Within optB88-vdW//r2SCAN+rVV10, (cyclopentadienyl)trimethoxohafnium adsorbed on a full inhibitor layer of butanethiol (bound by BuSH + OH* → C4H9S* + H2O; 3.3 per nm²), less one molecule per cell, on amorphous HfO2 with 6.7 OH per 100 Å² of surface (1.19 nm² cell) (remark: not checked against measurements; one patch of a glass that a learned potential made) is found to have an E_ads of the molecule (negative = bound) of -1.63 eV. The reaction O-[C10H23Si]* + HfCl4 → O-HfCl3* + [C10H23Si]Cl at a full inhibitor layer of (dimethylamino)dimethyl(octyl)silane (bound by SiMe2(nOct)(NMe2) + H* → SiC10H23* + C2H7N; 2.8 per nm²) on amorphous SiO2 with 4.1 OH per 100 Å² of surface (1.45 nm² cell) was studied in r2SCAN+rVV10 (remark: an unconfirmed saddle; one patch of a glass that a learned potential made; the slab has a lower form), where its partial charge of the reacting O atom at the transition state from Bader analysis equals -1.55 e, its partial charge of the reacting Si atom at the transition state from Bader analysis equals 2.88 e, its partial charge of the reacting Hf atom at the transition state from Bader analysis equals 2.52 e and its partial charge of the reacting Cl atom at the transition state from Bader analysis equals -0.67 e. The reaction N-H* + Hf(OtBu)4 → N-Hf(OtBu)3* + tBuOH (Hf(OtBu)4 = tetrakis(tert-butoxo)hafnium) on TiN(111) surface with 1 ML of NH at the lattice positions of the next N layer (1.47 nm² cell) was studied in optB88-vdW//r2SCAN+rVV10 (remark: not checked against measurements; the gaseous product is hardly bound there), where its ΔE, separated reactants → adsorbed products equals -0.83 eV. Within transition-state theory on optB88-vdW//r2SCAN+rVV10, the reaction RuO4 → RuO4* (between the inhibitors) at a full inhibitor layer of butanoic acid (bound by nPrCOOH → C4H7O2* + ½ H2; 6.3 per nm²) on bare Ru(0001) (1.57 nm² cell, gas at 10 Pa) (remark: not checked against measurements; from a constrained structure, not a true saddle; the adsorbed precursor is ionized, so this holds only at about one per cell; the inhibitors move aside, over an unknown barrier; the top may be a constrained point on the way into the layer; with estimated vibrations) is found to have a log10 of the first-order rate constant for reaction of the adsorbed species, in s⁻¹, at 250 °C of -13.2.